Calculated properties

| formula | space group | system | theory | result |
|---|---|---|---|---|
| TiZrN2 | P3m1 | biaxially strained by +1% in the (0001) plane, cell otherwise fixed | PET-OMAD-S (machine-learned potential) | strain-induced change in total energy 3.595 meV atom⁻¹; ⟨σ_∥⟩ (tension positive) 5.346 GPa |
| phi-In2Ag | - | biaxially strained by +1.6% in the (001) plane, cell otherwise fixed | PET-OMAD-S (machine-learned potential) | strain-induced change in total energy 4.289 meV atom⁻¹; ⟨σ_∥⟩ (tension positive) 1.874 GPa |
| ZnMgO2 | P3m1 | under uniaxial strain of -1% in the [0001] direction | PBE+D3(BJ) | strain-induced change in total energy 0.471 meV atom⁻¹; uniaxial normal stress (compression negative) -1.026 GPa |
| Si11GeN16 | P1 | +2% strain along [001], no Poisson relaxation | r2SCAN | strain-induced change in total energy 5.228 meV atom⁻¹; uniaxial normal stress (compression negative) 8.346 GPa |